Simulation summary

BaSrHf2O6 (Fm-3m, #225) | PBEsol | energy relative to the P4/mmm order with 33% unlike pairs 3.790 meV/atom
BaSrTi2O6 (P4/mmm, #123), ordering with P4/mmm symmetry, 67% of pairs unlike | PBE (remark: doubtful: it includes the strain energy of another functional's geometry) | energy relative to the P4/mmm order with 33% unlike pairs 3.754 meV/atom
ScBa2BiO6 (Fm-3m, #225), ordering with P4/mmm symmetry, 100% of pairs unlike | r2SCAN+rVV10 (remark: doubtful: it includes the strain energy of another functional's geometry) | energy relative to the P4/mmm order with 33% unlike pairs -61.62 meV/atom